First-principles data

- gas-phase reaction Ru(CH2CHCHCH2)(CO)3 → Ru(CO)3 + CH2CHCHCH2: optB88-vdW//PBE0-D3(BJ) (remark: not checked against measurements) molar enthalpy of reaction at 298 K 247.1 kJ/mol
- an adlayer of N(CH3)2 on N/Ti-terminated TiN(100), 1.07 nm² cell: r²SCAN+rVV10//rev-vdW-DF2 (remark: not checked against measurements; the surface itself rearranges; a forced packing, past saturation) average formation energy per adsorbate at a coverage of 7.5 nm⁻², relative to gas-phase CH₄, NH₃ and H₂ 2.78 eV